Simulation summary

r²SCAN gives orthorhombic InMgCa2 in Cmcm a formation energy per atom of -0.38 eV/atom.
r²SCAN predicts that tetragonal Al5Mn3 in I4/mmm has a mean ε2 over 800–2500 nm (interband only, no Drude term) of 38.
r²SCAN+rVV10 predicts that monoclinic GdNa2KI6 in C2 has a closest Gd–I contact distance of 3.05 angstrom, a closest Na–I contact distance of 3.16 angstrom and a closest K–I contact distance of 3.43 angstrom.
r²SCAN+rVV10 gives monoclinic SnNa2Se3 in P21/c a tin electric field gradient (Vzz) of 11.7 ×10²¹ V/m² and a η of the EFG at Sn of 0.88.
r²SCAN gives cubic In2Ag in Fm-3m an Ag 4d PDOS at EF (states/eV/Ag atom) of 0.050, an In 5s PDOS at EF (states/eV/In atom) of 0.095 and an In 5p PDOS at EF (states/eV/In atom) of 0.36.
r²SCAN gives orthorhombic Ir3Pr2Ge5 in Ibam a Fermi-level density of states g(EF) in the presence of SOC of 0.31 per eV per atom.
r²SCAN shifted to the HSE06 gap predicts that monoclinic TcNa2Cl2F4 in C2/m has a refractive index n (λ → ∞) of 1.66, a high-frequency dielectric constant of 2.76, an index of refraction at 589 nm of 1.70, a long-wavelength refractive-index anisotropy of 0.254, an optical birefringence at 589 nm of 0.293 and an Abbe no. of 27.
r²SCAN predicts that orthorhombic PdSr in Pnma has an imaginary part of the dielectric constant due to interband transitions at 3 eV of 7.6 and an imaginary part of the dielectric constant due to interband transitions at 5 eV of 4.0.
r²SCAN+rVV10 predicts that orthorhombic NbCoTe5 in Cmcm has a cobalt electric field gradient (Vzz) of -1.62 ×10²¹ V/m², a η of the EFG at Co of 0.49, a magnitude of the Co quadrupole coupling constant of 16.4 MHz, a max. NQR freq. (Co) of 3.43 MHz, a niobium electric field gradient (Vzz) of -1.71 ×10²¹ V/m² and a η of the EFG at Nb of 0.72.
r²SCAN+U gives tetragonal PdFeTeO6 in P42nm an energy above the hull (EAH) of 25 meV/atom, a theoretical density of 6.38 g/cm3 and a ΔHf (incl. SOC) of -1.120 eV/atom.
r²SCAN+rVV10 predicts that orthorhombic rubidium germanium triiodide in P212121 has a hole effective mass along the a axis of 0.88 m_0, a hole eff. mass (b direction) of 1.1 m_0 and a mh* (∥ c) of 1.4 m_0.
r²SCAN gives δ′-dititanium nitride a Ti 3d PDOS at EF (states/eV/Ti atom) of 0.57 and a N 2p PDOS at EF (states/eV/N atom) of 0.040.
r²SCAN+rVV10 gives cubic CdLu2Se4 in Fd-3m a pressure derivative of the band gap of -18.6 meV/GPa, a calculated volumetric deformation potential of the energy gap of 1.18 eV, a calculated logarithmic volume derivative of the minimum direct bandgap of 1.18 eV and a bulk modulus of 63.3 GPa.
r²SCAN predicts that orthorhombic Cu5Ni5Y2 in Pmmm has a closest Ni–Cu contact distance of 2.42 angstrom, a minimum Cu–Cu interatomic distance of 2.44 angstrom and a closest Y–Cu contact distance of 2.81 angstrom.
r²SCAN+rVV10 gives Cs2U2TiS6 in C2/m a number of electrons in occupied 5p states per Cs atom of 6.0, a Cs 5p-band center vs. EF (occupied states) of -9.84 eV, a number of electrons in occupied 6d states per U atom of 2.3, a number of electrons in occupied 5f states per U atom of 2.9, a U 5f-band center vs. EF (occupied states) of -0.98 eV and a number of electrons in occupied 3d states per Ti atom of 2.6.
r²SCAN predicts that orthorhombic Zr2La in Cmcm has a La 5d PDOS at EF (states/eV/La atom) of 0.60, a La 4f PDOS at EF (states/eV/La atom) of 0.090 and a Zr 4d PDOS at EF (states/eV/Zr atom) of 0.51.
r²SCAN+rVV10 predicts that SrHgCl6 in P-1 has an electron effective mass of 8.70 m_0.
r²SCAN gives rhombohedral U3PaRb2O12 in R-3m a Pa 6d PDOS at EF (states/eV/Pa atom) of 0.005, a Pa 5f PDOS at EF (states/eV/Pa atom) of 0.020, a U 6d PDOS at EF (states/eV/U atom) of 0.002, a U 5f PDOS at EF (states/eV/U atom) of 3.48 and an O 2p PDOS at EF (states/eV/O atom) of 0.002.
r²SCAN+U predicts that Ni2MnPtO8 in P2/m has a stiffness matrix element C44 of 105 GPa, a stiffness matrix element C55 of 141 GPa, a stiffness matrix element C66 of 81.1 GPa, a stiffness matrix element C15 of 50.2 GPa, a stiffness matrix element C25 of -14.0 GPa and a stiffness matrix element C35 of 69.5 GPa.
r²SCAN predicts that tetragonal GaMgN in P4/nmm has a bare plasma frequency ωpl of 6.18 eV, a r.m.s. Fermi speed of 14.6 ×10⁵ m/s, a resistivity–mean free path product (ρλ) of 18.9 ×10⁻¹⁶ Ω m², a minimum plasma frequency of 0.81 eV, a largest principal value of ωp of 7.55 eV and a resistivity–mean free path product along the best axis of 12.7 ×10⁻¹⁶ Ω m².
r²SCAN gives La2TiPt3Ge4 in P-4m2 an avg. Bader charge (La) of 1.62 e, an avg. Bader charge (Ti) of 1.31 e, an avg. Bader charge (Pt) of -1.32 e and an avg. Bader charge (Ge) of -0.15 e.
r²SCAN predicts that RbInSiO4 in P31c has a mean Bader basin volume V_Bader of Rb of 26.0 Å³, a mean Bader basin volume V_Bader of In of 15.0 Å³, a mean Bader basin volume V_Bader of Si of 2.8 Å³ and a mean Bader basin volume V_Bader of O of 18.2 Å³.
r²SCAN+rVV10 gives PdAs2F8 in C2/m a pressure derivative of the band gap of -74.6 meV/GPa, a calculated volumetric deformation potential of the energy gap of 1.32 eV, a calculated logarithmic volume derivative of the minimum direct bandgap of 1.32 eV and a bulk modulus of 17.7 GPa.
r²SCAN+rVV10 predicts that monoclinic C18H15FO in Pc has a number of electrons in occupied 2p states per C atom of 2.8, a normalized first moment of the occupied C 2p projected density of states about the VBM of -4.40 eV, a number of electrons in occupied 1s states per H atom of 0.7, a normalized first moment of the occupied H 1s projected density of states about the VBM of -5.37 eV, a number of electrons in occupied 2p states per O atom of 4.4 and a normalized first moment of the occupied O 2p projected density of states about the VBM of -3.43 eV.
r²SCAN predicts that Zr2CrFe3 in P63/mmc has a formation energy per atom of -0.06 eV/atom.
r²SCAN predicts that SrAcTcN4 in P21/m has a pressure derivative of the band gap of -68.5 meV/GPa, a calculated volumetric deformation potential of the energy gap of 2.80 eV and a bulk modulus of 40.8 GPa.
r²SCAN+rVV10 shifted to the HSE06 gap predicts that monoclinic Cs2SiTeS2 in C2/m has a refractive index n (λ → ∞) of 1.98, a high-frequency dielectric constant of 3.93, an index of refraction at 589 nm of 2.06, a long-wavelength refractive-index anisotropy of 0.175, an optical birefringence at 589 nm of 0.225 and an Abbe no. of 17.
r²SCAN gives tetragonal In8PdMg2 in P4/mmm a stiffness matrix element C11 of 71.3 GPa, a stiffness matrix element C12 of 40.5 GPa, a stiffness matrix element C13 of 45.1 GPa, a stiffness matrix element C33 of 67.4 GPa, a stiffness matrix element C44 of 13.1 GPa and a stiffness matrix element C66 of 12.4 GPa.
r²SCAN+rVV10 predicts that hexagonal Tl3SeI in P63/mmc has a closest Tl–Se contact distance of 2.97 angstrom and a closest Tl–I contact distance of 3.72 angstrom.
r²SCAN+U predicts that tetragonal Zr2AlFeCa3SiO12 in I-42d has a formation energy per atom of -3.34 eV/atom.
r²SCAN+rVV10 shifted to the HSE06 gap predicts that tetragonal silver tetraiodocadmate in I-42m has a n⊥c (λ = 589 nm) of 2.24 and a RI at 589 nm (along c) of 2.22.
r²SCAN gives orthorhombic In2ZnCa2 in Amm2 a shear modulus of 23.3 GPa, an E-modulus of 58.5 GPa, a negative ratio of transverse to axial strain of 0.26, a theoretical density of 4.83 g/cm3, a bulk modulus of 38.1 GPa and a universal anisotropy index (5G_V/GR + KV/KR − 6) of 1.0.